When TiN is calculated with r2SCAN, the density of states within about 0.2 eV of the Fermi level is 0.409 states/eV per atom, the mean Fermi velocity is 7.300 10⁵ m/s, the Drude plasma energy (mean over directions) is 7.848 eV and the resistivity times mean free path, ρλ (mean over directions) is 6.022 10⁻¹⁶ Ω m². When TiN (Fm-3m) is measured, the plasma energy is 7 eV.
When TiMoCoAu (space group P4mm) is calculated with r2SCAN, the density of states within about 0.2 eV of the Fermi level is 0.954 states/eV per atom and the mean Fermi velocity is 2.770 10⁵ m/s.